Calculated properties

O6Pb2TiZr (R3m, No. 160), P_O, 9b site bonded to 1 Zr, 1 Ti and 1 Pb, average bond length 2.19 Å / HSE06 / distance from the P atom to its nearest neighbour, O (charge +7) 1.54 Å / displacement of the P atom from the lattice site (charge +7) 1.08 Å